SrCaSTe (R3m) (+2% uniaxial strain along [0001], other dimensions held) was studied in DFT-PBE, where its strain energy equals 2.310 meV/atom and its axial stress under uniaxial loading (tensile positive) equals 1.418 GPa.
β-Si₃N₄ (+6.75% shear strain between [0001] and [11-20]) was studied in PET-OMAD-S (machine-learned potential), where its strain energy equals 13.62 meV/atom and its shearing stress equals 6.340 GPa.
GaS (R3̄m) (-2% uniaxial strain along [1-100]) was studied in DFT-r2SCAN (remark: doubtful: it includes the strain energy of another functional's geometry), where its strain energy equals 3.023 meV/atom.
Within DFT-PBE, InGaAl₂P₄ (R3m) (-2% biaxial strain in the (0001) plane) is found to have a strain energy of 9.591 meV/atom and an average in-plane stress (tensile positive) of -3.519 GPa.
double perovskite LiLa₂RuO₆ (-2.25% biaxial strain in the (010) plane, other dimensions held) was studied in PET-OMat-S (machine-learned potential), where its strain energy equals 11.27 meV/atom and its average in-plane stress (tensile positive) equals -6.771 GPa.
Within revPBE+D3(BJ), tetragonal SiS₂ (I4̄2d) (+1.6% biaxial strain in the (001) plane, other dimensions held) (remark: doubtful: it relaxed to a cell whose proportions differ from the given one's by over 8%) is found to have a strain energy of 2.176 meV/atom and an average in-plane stress (tensile positive) of 1.042 GPa.
trigonal Te (P3121) (+3% uniaxial strain along [1-100], other dimensions held) was studied in PBE+D3(BJ), where its strain energy equals 4.282 meV/atom and its axial stress under uniaxial loading (tensile positive) equals 1.371 GPa.
Cd₂Zn₂Se₃Te (Cm) (-1.5% biaxial strain in the (001) plane) was studied in DFT-r2SCAN, where its strain energy equals 3.016 meV/atom and its average in-plane stress (tensile positive) equals -1.107 GPa.
Within MACE-MPA-0 (machine-learned potential), NiFe (R3̄m) (+0.5% uniaxial strain along [0001]) is found to have a strain energy of 0.269 meV/atom and an axial stress under uniaxial loading (tensile positive) of 1.504 GPa.
zincblende SiC (-1.2% uniaxial strain along [001]) was studied in Tersoff (force field), where its strain energy equals 1.673 meV/atom and its axial stress under uniaxial loading (tensile positive) equals -4.533 GPa.
Within PBE+D3(BJ), SiO₂ (Pna2₁) (+1.2% uniaxial strain along [001]) is found to have a strain energy of 0.237 meV/atom and an axial stress under uniaxial loading (tensile positive) of 0.796 GPa.
SnGe (R3̄m) (-1.5% biaxial strain in the (0001) plane) was studied in MACE-MPA-0 (machine-learned potential), where its strain energy equals 3.736 meV/atom and its average in-plane stress (tensile positive) equals -1.458 GPa.
LiLaPbP₂ (Pmmm) (-2.25% biaxial strain in the (001) plane, other dimensions held) was studied in vdW-DF-cx (remark: doubtful), where its strain energy equals 12.08 meV/atom.
Within rev-vdW-DF2, TaNbMo2S8 (Imm2) (+1% biaxial strain in the (010) plane) is found to have a strain energy of 3.043 meV/atom and an average in-plane stress (tensile positive) of 2.607 GPa.
Within DFT-PBEsol, GeTiO₄ (P312) (-0.5% biaxial strain in the (0001) plane) is found to have a strain energy of 0.240 meV/atom and an average in-plane stress (tensile positive) of -0.117 GPa.
Within SevenNet-l3i5 (machine-learned potential), WMoGe₂Si₂ (Cm) (-3% biaxial strain in the (010) plane, other dimensions held) is found to have a strain energy of 41.71 meV/atom and an average in-plane stress (tensile positive) of -16.27 GPa.
Co₂NiSi₆ (P3̄m1) (-1.5% biaxial strain in the (0001) plane, other dimensions held) was studied in GFN1-xTB (tight binding), where its strain energy equals 6.482 meV/atom and its average in-plane stress (tensile positive) equals -5.320 GPa.
Si₂C₃ (I4̄m2) (-2.4% uniaxial strain along [001]) was studied in DFT-r2SCAN, where its strain energy equals 7.587 meV/atom and its axial stress under uniaxial loading (tensile positive) equals -10.50 GPa.
cotunnite (PbCl2) (Pnma) (-0.8% uniaxial strain along [100]) was studied in DFT-r2SCAN, where its strain energy equals 0.165 meV/atom and its axial stress under uniaxial loading (tensile positive) equals -0.245 GPa.
Within DFT-PBE, In₃BAs₄ (Pm) (+4.5% uniaxial strain along [010], other dimensions held) is found to have a strain energy of 12.38 meV/atom and an axial stress under uniaxial loading (tensile positive) of 3.417 GPa.
Within PET-MAD-S 1.6 (machine-learned potential), LaZnSn (Ima2) (+1.6% uniaxial strain along [010], other dimensions held) (remark: doubtful: it relaxed to a cell whose proportions differ from the given one's by over 8%) is found to have a strain energy of 2.385 meV/atom and an axial stress under uniaxial loading (tensile positive) of 1.791 GPa.
Cs₂Rb₂Cl₃Br (P4mm) (+1.6% biaxial strain in the (100) plane, other dimensions held) was studied in PET-MAD-S 1.6 (machine-learned potential), where its strain energy equals 2.103 meV/atom and its average in-plane stress (tensile positive) equals 0.589 GPa.
SnGe₂SiO₈ (P2/m) (+0.5% biaxial strain in the (001) plane) was studied in rigid-ion Morse (force field), where its strain energy equals 0.670 meV/atom and its average in-plane stress (tensile positive) equals 2.203 GPa.
TiSiO4 (C2) (+2% biaxial strain in the (010) plane) was studied in rigid-ion Morse (force field), where its strain energy equals 2.121 meV/atom and its average in-plane stress (tensile positive) equals 1.205 GPa.
Mo2S3Te (P-6m2) (-2% biaxial strain in the (0001) plane) was studied in DFT (LDA), where its strain energy equals 11.27 meV/atom and its average in-plane stress (tensile positive) equals -5.155 GPa.
Within MACE-MPA-0 (machine-learned potential), Ta₂VC₃ (Immm) (+2.4% biaxial strain in the (001) plane, other dimensions held) is found to have a strain energy of 27.74 meV/atom and an average in-plane stress (tensile positive) of 16.48 GPa.
Ge₅SiN₈ (Pm) (+1.2% shear strain between [010] and [001]) was studied in CHGNet 0.3.0 (machine-learned potential), where its strain energy equals 0.156 meV/atom and its shearing stress equals 0.354 GPa.
high-temperature clinoenstatite (MgSiO₃) (C2/c) (+2% uniaxial strain along [001]) was studied in DFT-PBE, where its strain energy equals 2.330 meV/atom and its axial stress under uniaxial loading (tensile positive) equals 3.508 GPa.
Within BLYP+D3, rocksalt MgS (+3% biaxial strain in the (001) plane, other dimensions held) is found to have a strain energy of 17.25 meV/atom and an average in-plane stress (tensile positive) of 4.694 GPa.
ZrN (P6₃/mmc) (-1.5% uniaxial strain along [11-20]) was studied in CHGNet 0.3.0 (machine-learned potential), where its strain energy equals 1.329 meV/atom and its axial stress under uniaxial loading (tensile positive) equals -2.237 GPa.
InGaAl2N4 (Cm) (+1.6% biaxial strain in the (001) plane, other dimensions held) was studied in PET-OMAD-S+D3(BJ) (machine-learned potential), where its strain energy equals 7.557 meV/atom and its average in-plane stress (tensile positive) equals 6.255 GPa.
Within DFT-r2SCAN, CdZn₆Se₃Te₄ (R3m) (+1% biaxial strain in the (0001) plane) is found to have a strain energy of 1.597 meV/atom and an average in-plane stress (tensile positive) of 1.024 GPa.